Computed values

formula & system & theory & remark & E$_{c}$ − ε(−/+) [eV] \\
\hline
N occupying the oxygen site in a-InGaZnO$_{4}$ cooled from the melt at 3 K/ps & where the removed O had bonds to Ga (1.88 Å), Zn (2.02 and 2.10 Å) and In (2.29 Å) & DFT (r2SCAN) & a learned potential made the glass; not checked against measurements, and a related check on crystals missed; the RPA puts such levels lower in energy; one site in one model; includes a lasting rearrangement of the glass & 0.30 \\